Simulation summary

formula & symmetry & system & functional & remark & result \\
\hline
dissociative ionization of gaseous SbF₂Br into SbF₂ + Br⁺ + 2 e⁻ by electron impact & - & - & PBE0-D3(BJ)//ωB97X-D3(BJ) & not checked against measurements & thermochemical threshold at 0 K 14.80 eV \\
tetragonal Ta₄N₃ & I4/mmm, tetragonal & Mo on the Ta site (MoTa), ordered phase, most stable inequivalent site, chemical-potential limits set by the elemental phases or by vacancies forming spontaneously, no other compounds considered & optB86b-vdW on r2SCAN geometries & not checked against measurements & solution energy of Mo under Ta-rich conditions, relative to bulk Mo 0.73 eV; solution energy of Mo under N-rich conditions, relative to bulk Mo -0.07 eV \\
Si on In's site with added H near the interface of amorphous Al2O3 on bixbyite In2O3(001) & - & 3.7 Å into the bixbyite In2O3 from interface 1 & HSE06 & one site in one model & integrated spin density in charge state +2 0.00 μB \\
CoCl₂(101̄4) with one added CoCl₂ unit & - & reaction Co* + 2 Cl* + TMEDA(g) → CoCl2(TMEDA)(g) (TMEDA = tetramethylethylenediamine) at the added Co atom (originally bonded to 4 Cl), 1.49 nm² slab cell & r2SCAN+rVV10 & not checked against measurements & overall ΔE per removed atom -0.97 eV \\